Simulation summary

Crystal & System & Method & Remark & ¹⁷O C_Q [MHz] \\
\hline
a-InGaZnO4 (low density, 5.24 g/cc) & O atom (bonded to 1 In and 3 Zn at 1.92 to 2.07 Å), quenched, defect-free, sample ID 3 & HSE06 on r2SCAN geometries & such values missed their lab check; a learned potential made the glass & 1.61 \\
In-Ga-Zn oxide (amorphous, 1:1:4 metal atomic ratio) & O atom (bonded to 1 In and 3 Zn; 3.61 Å from the defect) at interstitial H (charge -1; as a hydroxyl; nearest metals Zn at 2.2 Å, Zn at 2.7 Å, In at 2.7 Å, Zn at 2.7 Å and Zn at 2.8 Å) & LAK on r2SCAN geometries & such values missed their lab check; a learned potential made the glass; it may ionize in a larger cell; metals trap two of the electrons, and in HSE06 such forms are almost never as stable as charge +1 & 3.10 \\